First-principles data

According to B3LYP-D3(BJ), Ge(iPr)Cl2(N(C(C)C)C(C)CF), 400 °C has a reaction energy on the oxide surface of -0.48 eV.
At the DFT code (PBE-D3) level, BCl$_{3}$ reacting at 200°C shows a reaction energy on the oxide surface of -0.57 eV, a log10 of the selectivity toward oxide of -3.52 and a log₁₀ of the saturation dose for coating the hole, in Pa·s of 1.38.
According to our DFT code (PBE-D3), BDMAMS (bis(dimethylamino)methylsilane) at 100 °C has a reaction energy on the oxide surface of -0.68 eV and a log10(coated area/total area) for the slower surface of -7.83.
At the PySCF (B3LYP, small basis) level, dimethylsilyldimethylamine (DMSDMA) at 150 °C shows a reaction energy on the oxide surface of -0.67 eV, a log10 of the selectivity toward oxide of 11.2, a log₁₀ of the saturation dose for coating the hole, in Pa·s of 6.93 and a log10(coated area/total area) for the slower surface of -10.7.
According to our DFT code (PBE-D3), dimethylsilyldimethylamine (DMSDMA) at 120 °C has a reaction energy on the oxide surface of -0.65 eV, a log10 of the selectivity toward oxide of 9.08, a log₁₀ of the saturation dose for coating the hole, in Pa·s of 3.30 and a log10(coated area/total area) for the slower surface of -8.59.
At the DFT code (PBE-D3) level, GeH(OiPr)3, 200 °C shows a reaction energy on the oxide surface of -0.18 eV, a log10 of the selectivity toward oxide of 1.33, a log₁₀ of the saturation dose for coating the hole, in Pa·s of 5.62 and a log10(coated area/total area) for the slower surface of -0.88.
At the PySCF (B3LYP, small basis) level, GeH2Cl(NHMe), 250 °C shows a reaction energy on the oxide surface of -0.29 eV, a log10 of the selectivity toward oxide of 2.58, a log₁₀ of the saturation dose for coating the hole, in Pa·s of 3.29 and a log10(coated area/total area) for the slower surface of -2.09.
At the B3LYP-D3(BJ) level, GeF3(NMe2), 200 °C shows a reaction energy on the oxide surface of -0.21 eV.
According to our DFT code (PBE-D3), methyl dimethylthioborinate at a temperature of 450 °C has a reaction energy on the oxide surface of -0.36 eV, a log10 of the selectivity toward oxide of -0.05, a log₁₀ of the saturation dose for coating the hole, in Pa·s of 4.30 and a log10(coated area/total area) for the slower surface of -0.03.
According to our DFT code (PBE-D3), Ge(OEt)4, 200 °C has a reaction energy on the oxide surface of -0.20 eV, a log10 of the selectivity toward oxide of 2.54, a log₁₀ of the saturation dose for coating the hole, in Pa·s of 5.19 and a log10(coated area/total area) for the slower surface of -2.06.
According to our DFT code (PBE-D3), SiH$_{2}$(N$_{1}$CCCC$_{1}$)$_{2}$ reacting at 100°C has a reaction energy on the oxide surface of -0.58 eV, a log10 of the selectivity toward oxide of 6.69, a log₁₀ of the saturation dose for coating the hole, in Pa·s of 3.47 and a log10(coated area/total area) for the slower surface of -6.21.
At the DFT code (PBE-D3) level, GeF2(NMe2)2, 200 °C shows a reaction energy on the oxide surface of -0.23 eV, a log10 of the selectivity toward oxide of 2.52, a log₁₀ of the saturation dose for coating the hole, in Pa·s of 1.67 and a log10(coated area/total area) for the slower surface of -1.67.
According to B3LYP-D3(BJ), SiH3(NMe2), 120 °C has a reaction energy on the oxide surface of -0.63 eV.
According to B3LYP-D3(BJ), BMe(CF3)(SMe), 300 °C has a reaction energy on the oxide surface of -0.54 eV.
At the B3LYP-D3(BJ) level, SiHMeCl(NHMe), 150 °C shows a reaction energy on the oxide surface of -0.60 eV.